Si-I, substitutional niobium impurity (Nb_Si), charge -1, spin 1, about Td symmetry, nucleus: Si with 4 Si at 2.34 to 2.36 Å, 3.89 Å from the atom with the most spin, mean of 12 alike | r²SCAN on HSE06 geometries (remark: the isotropic part lacks core polarization) | isotropic ²⁹Si hyperfine coupling a -24.7 MHz | axial ²⁹Si hyperfine coupling b (A∥ = a + 2b) -0.76 MHz
β-Si3N4, germanium replacing nitrogen (Ge_N), charge 0, spin 1/2, on the N site with 3 Si at a mean 1.73 Å, about C3h symmetry, nucleus: Si with 4 N at 1.74 to 1.76 Å, 3.37 Å from the atom with the most spin, mean of 6 alike | DFT-HSE06 (remark: this charge is never the stable one; the isotropic part lacks core polarization) | isotropic ²⁹Si hyperfine coupling a 2.43 MHz | axial ²⁹Si hyperfine coupling b (A∥ = a + 2b) -0.27 MHz
4H-SiC, boron replacing silicon (B_Si), 4H polytype, charge 0, spin 1/2, on the hexagonal site of Si, about Cs symmetry, nucleus: Si with 4 C at 1.86 to 1.89 Å, 1.86 Å from the atom with the most spin | r²SCAN on HSE06 geometries (remark: the isotropic part lacks core polarization) | isotropic ²⁹Si hyperfine coupling a 24.8 MHz | axial ²⁹Si hyperfine coupling b (A∥ = a + 2b) 0.49 MHz
alpha-quartz SiO2 (P3221), interstitial F next to interstitial F, charge -1, spin 1/2, about C1 symmetry, nucleus: Si with 4 O at 1.60 to 1.63 Å, 3.44 Å from the atom with the most spin | DFT-HSE06 (remark: this charge is never the stable one; HSE06, which gave the structure, may spread the hole too far; the isotropic part lacks core polarization) | isotropic ²⁹Si hyperfine coupling a 14.1 MHz | axial ²⁹Si hyperfine coupling b (A∥ = a + 2b) -0.90 MHz